Computed values

SevenNet-l3i5 (machine-learned potential) predicts that a neutral Y vacancy (next to 3 Sb and 3 Te) in Y8Sb3PTe4 (space group R-3m) (32-atom cell, from the pure elements) has an E$_{form}$ of 1.60 eV.
SevenNet-l3i5 (machine-learned potential) predicts that the neutral point defect Vac$_{\mathrm{Cu}}$ in AlCu$_{3}$Nb$_{2}$ (space group P6$_{3}$/mmc, no. 194) (36-atom host supercell, chemical potentials taken from the elemental phases) has an E$_{form}$ of 1.16 eV.
LDA predicts that the neutral point defect Ag$_{\mathrm{Cu}}$ in AgCuS$_{6}$ (space group P-1, no. 2) (32-atom host supercell, chemical potentials taken from the elemental phases) (remark: doubtful: it includes the strain energy of another functional's geometry) has an E$_{form}$ of 0.28 eV.
r²SCAN gives a neutral Ta vacancy (next to 7 Ru and 5 Si) in TaRuSi (space group P21/m) (36-atom cell, from the pure elements) an E$_{form}$ of 3.20 eV.
r²SCAN gives a neutral Y-on-La antisite in MgLa2YO (space group P4/mmm) (30-atom cell, from the pure elements) an E$_{form}$ of 0.03 eV.
PBEsol gives the neutral point defect Vac$_{\mathrm{Co}}$ (site 1 of 3) in Al$_{4}$Co$_{5}$Mn (space group P4/mmm, no. 123) (40-atom host supercell, chemical potentials taken from the elemental phases) an E$_{form}$ of 1.49 eV.
HSE06 gives the neutral point defect Tl$_{\mathrm{Bi}}$ (site 2 of 3) in Bi$_{3}$Cs$_{4}$Tl (space group Pmm2, no. 25) (32-atom host supercell, chemical potentials taken from the elemental phases) (remark: doubtful: it includes the strain energy of another functional's geometry) an E$_{form}$ of 1.28 eV.
MACE-MPA-0 (machine-learned potential) gives a neutral Nb vacancy (site 1 of 2) in Nb3CN2 (space group R32) (48-atom cell, from the pure elements) an E$_{form}$ of 2.07 eV.
PET-OMat-S (machine-learned potential) gives the neutral point defect Va$_{\mathrm{V}}$ in α-Li$_{7}$N$_{4}$V (48-atom host supercell, chemical potentials taken from the elemental phases) an E$_{form}$ of 11.61 eV.
r²SCAN predicts that the neutral point defect Al$_{\mathrm{B}}$ (site 1 of 3) in AlAs$_{2}$B (space group P1, no. 1) (24-atom host supercell, chemical potentials taken from the elemental phases) has an E$_{form}$ of -0.79 eV.
AM05 gives the neutral point defect H$_{\mathrm{i}}$ in Al$_{7}$As$_{4}$P$_{3}$ (space group P1, no. 1) (28-atom host supercell, chemical potentials taken from the elemental phases) (remark: doubtful: it includes the strain energy of another functional's geometry) an E$_{form}$ of 1.68 eV.
SOGGA gives the neutral point defect Vac$_{\mathrm{Ga}}$ in BaGa$_{4}$Pd$_{3}$ (space group P4/mmm, no. 123) (32-atom host supercell, chemical potentials taken from the elemental phases) (remark: doubtful: it includes the strain energy of another functional's geometry) an E$_{form}$ of 1.79 eV.
r²SCAN gives the neutral point defect P$_{\mathrm{As}}$ (next to 1 Al and 3 Ga) in AlAsGa$_{2}$P$_{2}$ (space group P3m1, no. 156) (36-atom host supercell, chemical potentials taken from the elemental phases) an E$_{form}$ of -0.20 eV.
MS-B86bl predicts that a neutral Si-on-Ni antisite in Nb2Ni3Si (space group R-3m) (24-atom cell, from the pure elements) (remark: doubtful: it includes the strain energy of another functional's geometry) has an E$_{form}$ of -1.16 eV.
PBEsol gives the neutral point defect Vac$_{\mathrm{Hf}}$ in CHf$_{4}$N$_{5}$Zr$_{2}$ (space group C2/m, no. 12) (36-atom host supercell, chemical potentials taken from the elemental phases) (remark: doubtful) an E$_{form}$ of 3.41 eV.
r²SCAN predicts that the neutral point defect Vac$_{\mathrm{Ag}}$ in AgAl$_{3}$Ti$_{2}$ (space group Amm2, no. 38) (36-atom host supercell, chemical potentials taken from the elemental phases) has an E$_{form}$ of 1.65 eV.
SevenNet-0 (machine-learned potential) predicts that a neutral Ge vacancy in AgGeAsO5 (space group C2/c) (32-atom cell, from the pure elements) has an E$_{form}$ of 6.98 eV.
MACE-MPA-0 (machine-learned potential) predicts that the neutral point defect Vac$_{\mathrm{Se}}$ (site 2 of 3) in AsSe$_{5}$Y$_{6}$ (space group C2/m, no. 12) (36-atom host supercell, chemical potentials taken from the elemental phases) has an E$_{form}$ of 3.88 eV.
LDA gives the neutral point defect Vac$_{\mathrm{Zn}}$ (9-fold site) in Al$_{7}$Y$_{3}$Zn$_{4}$ (space group P-1, no. 2) (28-atom host supercell, chemical potentials taken from the elemental phases) (remark: doubtful: it includes the strain energy of another functional's geometry) an E$_{form}$ of 1.41 eV.
PBEsol predicts that the neutral point defect B$_{\mathrm{i}}$ in Sc$_{2}$YZn (space group P4/mmm, no. 123) (32-atom host supercell, chemical potentials taken from the elemental phases) has an E$_{form}$ of 0.05 eV.
PET-OMAD-S (machine-learned potential) predicts that a neutral In-on-Rh antisite in RhPd2In4 (space group I4/mmm) (28-atom cell, from the pure elements) has an E$_{form}$ of 2.04 eV.
SevenNet-l3i5 (machine-learned potential) gives the neutral point defect Vac$_{\mathrm{Sr}}$ in Pt$_{4}$Sr$_{3}$Zn$_{4}$ (space group I-42m, no. 121) (33-atom host supercell, chemical potentials taken from the elemental phases) an E$_{form}$ of 2.63 eV.
PET-MAD-S 1.6 (machine-learned potential) gives the neutral point defect Vac$_{\mathrm{Nb}}$ in NbPdTa (space group P4/nmm, no. 129) (24-atom host supercell, chemical potentials taken from the elemental phases) an E$_{form}$ of 2.77 eV.
OFR2 predicts that a neutral Mg vacancy (site 3 of 4) in Mg3Y2 (space group P4/mmm) (40-atom cell, Y-rich) (remark: doubtful: it includes the strain energy of another functional's geometry) has an E$_{form}$ of 1.18 eV.
rVV10 predicts that the neutral point defect Vac$_{\mathrm{P}}$ (site 3 of 4) in P (space group Amm2, no. 38) (24-atom host supercell, chemical potentials taken from the elemental phases) has an E$_{form}$ of 1.73 eV.
PBEsol predicts that the neutral point defect S$_{\mathrm{i}}$ in Cd$_{2}$HgS$_{4}$Zn (space group I-4, no. 82) (32-atom host supercell, chemical potentials taken from the elemental phases) has an E$_{form}$ of 1.51 eV.
PBEsol predicts that the neutral point defect Vac$_{\mathrm{Ge}}$ (next to 2 Ge and 2 Si) in Ge$_{3}$Si$_{2}$ (space group I4$_{1}$/amd, no. 141) (Si-rich environment, 30 atoms per supercell) (remark: doubtful: a label or description may not fit the structure that was computed) has an E$_{form}$ of 2.65 eV.
PET-OMAD-S (machine-learned potential) predicts that the neutral point defect Vac$_{\mathrm{Se}}$ (site 1 of 2) in Pb$_{5}$S$_{2}$Se$_{3}$ (space group Immm, no. 71) (30-atom host supercell, chemical potentials taken from the elemental phases) has an E$_{form}$ of 2.21 eV.
HSE06 gives the neutral point defect Zr$_{\mathrm{Pb}}$ in O$_{2}$PbZr$_{2}$ (space group I4/mmm, no. 139) (25-atom host supercell, chemical potentials taken from the elemental phases) (remark: doubtful: it includes the strain energy of another functional's geometry) an E$_{form}$ of 1.48 eV.
HSE06 predicts that the neutral point defect Ba$_{\mathrm{Zr}}$ in Ba$_{3}$O$_{9}$ScZr$_{2}$ (space group P-3m1, no. 164) (30-atom host supercell, chemical potentials taken from the elemental phases) (remark: doubtful: it includes the strain energy of another functional's geometry) has an E$_{form}$ of 6.37 eV.
HSE06 gives the neutral point defect Si$_{\mathrm{Ti}}$ in HfSi$_{4}$Ti (space group Pmma, no. 51) (48-atom host supercell, chemical potentials taken from the elemental phases) (remark: doubtful: it includes the strain energy of another functional's geometry) an E$_{form}$ of 4.81 eV.
PBEsol predicts that the neutral point defect Vac$_{\mathrm{O}}$ (site 4 of 4) in NbO$_{9}$Sr$_{3}$Ti$_{2}$ (space group Cmmm, no. 65) (30-atom host supercell, chemical potentials taken from the elemental phases) has an E$_{form}$ of 6.23 eV.